1. bixbyite indium(III) oxide (Ia3̄), magnesium at the indium position, C2-symmetric In site, charge +1: r2SCAN meta-GGA off-center displacement of Mg 0.22 Å
2. carbon (C) (Fd3̄m), magnesium at a substitutional site, charge -2: r2SCAN meta-GGA off-center displacement of Mg 0.00 Å